- ScHf3Si4 (Pm): r²SCAN resistivity times mean free path along worst axis 29.0 ×10⁻¹⁶ Ω m²